Calculated properties

r²SCAN run on NiAs-type VP (space group P63/mmc) finished: density = 4.86 g/cm³, energy above competing phases = -65 meV/atom, cohesive energy = 4.95 eV/atom, states at Fermi level = 0.38 per eV per atom; vs measured: density 5 g/cm³ (hexagonal, theoretical density)
r²SCAN run on orthorhombic Al1 As1 Bi1 In1 (space group I2_12_12_1) finished: density = 5.89 g/cm³, energy above competing phases = 135 meV/atom, cohesive energy = 3.01 eV/atom, states at Fermi level = 0.00 per eV per atom
r²SCAN run on orthorhombic Cu1 Si1 Ta1 (space group Pnma) finished: density = 10.96 g/cm³, energy above competing phases = 15 meV/atom, cohesive energy = 5.93 eV/atom, states at Fermi level = 0.09 per eV per atom
r²SCAN run on tetragonal Hf1 Mg1 Sc2 (space group P4/mmm) finished: density = 5.20 g/cm³, energy above competing phases = 7 meV/atom, cohesive energy = 4.06 eV/atom, states at Fermi level = 0.87 per eV per atom
r²SCAN+U run on triclinic Cu23 Mn1 O24 (space group P-1) finished: density = 6.10 g/cm³, energy above competing phases = 24 meV/atom
r²SCAN run on orthorhombic Cu6 Ga6 Pu1 (space group Immm) finished: density = 9.23 g/cm³, energy above competing phases = -6 meV/atom, cohesive energy = 3.61 eV/atom, states at Fermi level = 0.33 per eV per atom
r²SCAN run on NbPtGe (space group Pnma) finished: density = 12.45 g/cm³, energy above competing phases = -9 meV/atom, cohesive energy = 5.91 eV/atom, states at Fermi level = 0.53 per eV per atom
r²SCAN+rVV10 run on hexagonal As2 Co1 Zr6 (space group P-62m) finished: density = 7.27 g/cm³, energy above competing phases = 9 meV/atom, cohesive energy = 6.02 eV/atom, states at Fermi level = 0.77 per eV per atom
r²SCAN run on tetragonal Sb1 Sc1 Se1 (space group P4/nmm) finished: density = 5.90 g/cm³, energy above competing phases = 160 meV/atom, cohesive energy = 4.21 eV/atom, states at Fermi level = 0.07 per eV per atom
r²SCAN+rVV10 run on SrGe2P2 (space group P42mc) finished: density = 4.20 g/cm³, energy above competing phases = 21 meV/atom, cohesive energy = 4.01 eV/atom
r²SCAN+rVV10 run on monoclinic Ag1 Al3 As2 Te2 (space group C2) finished: density = 4.70 g/cm³, energy above competing phases = 81 meV/atom, cohesive energy = 3.61 eV/atom
r²SCAN+rVV10 run on double perovskite Sr2ErMoO6 finished: density = 6.54 g/cm³, energy above competing phases = -2 meV/atom